{"formula": "Ba3CaGa3", "sg": "P6_3/mmc", "case": "neutral Ga self-interstitial (Ga_i), 42-atom cell, chemical potentials of the pure elements", "xc": "HSE06", "remark": "doubtful: it includes the strain energy of another functional's geometry", "E_form [eV]": 0.64}
{"formula": "La14YAl", "sg": "P4/mmm", "case": "neutral La vacancy (site 1 of 5), 32-atom cell, from the pure elements", "xc": "PET-MAD-S 1.6 (machine-learned potential)", "E_form [eV]": 1.02}
{"formula": "CrPtPd6", "sg": "P4/mmm", "case": "neutral vacant Pd site (VPd) (site 2 of 2), 32-atom cell, chemical potentials of the pure elements", "xc": "r2SCAN", "E_form [eV]": 1.27}
{"formula": "YFeSi", "sg": "P4/nmm", "case": "neutral vacant Fe site (VFe), 24-atom cell, chemical potentials of the pure elements", "xc": "MACE-MPA-0 (machine-learned potential)", "E_form [eV]": 1.11}
{"formula": "Cd3ZnSe2Te2", "sg": "Pmm2", "case": "neutral antisite Cd on the Zn sublattice (CdZn), 32-atom cell, chemical potentials of the pure elements", "xc": "r2SCAN", "E_form [eV]": -0.02}
{"formula": "SrLaAuIn", "sg": "F-43m", "case": "neutral vacant Sr site (VSr), 32-atom cell, chemical potentials of the pure elements", "xc": "HSE06", "remark": "doubtful: it includes the strain energy of another functional's geometry", "E_form [eV]": 2.28}
{"formula": "ZrNbGa", "sg": "P4/nmm", "case": "neutral antisite Nb on the Zr sublattice (NbZr), 24-atom cell, chemical potentials of the pure elements", "xc": "PBEsol", "E_form [eV]": 0.66}
{"formula": "TaNb2MoS8", "sg": "Cm", "case": "neutral Ta self-interstitial (Ta_i), 24-atom cell, chemical potentials of the pure elements", "xc": "r2SCAN+D3(BJ)", "remark": "doubtful: the cells may differ in a second way, such as a distortion that only some of them made, so their differences needn't come from the stated change", "E_form [eV]": -2.64}
{"formula": "Zr3Pd4P4", "sg": "Immm", "case": "neutral P self-interstitial (P_i), 33-atom cell, chemical potentials of the pure elements", "xc": "PBEsol", "remark": "doubtful: the cell, or its vacuum, may be too small for this result", "E_form [eV]": 1.48}
{"formula": "VMo2", "sg": "I4/mmm", "case": "neutral C interstitial (C_i), in the molybdenum-rich limit, using a cell of 27 atoms", "xc": "BEEF-vdW", "remark": "doubtful: it includes the strain energy of another functional's geometry", "E_form [eV]": 0.52}
{"formula": "MnCu3Al4", "sg": "P4/mmm", "case": "neutral Cu vacancy (8-fold site), 32-atom cell, from the pure elements", "xc": "TM", "remark": "doubtful: it includes the strain energy of another functional's geometry", "E_form [eV]": 0.44}
{"formula": "V2WB6", "sg": "P6/mmm", "case": "neutral vacant vanadium site (Va_V), 27-atom cell, chemical potentials of the pure elements", "xc": "PBEsol", "E_form [eV]": 1.66}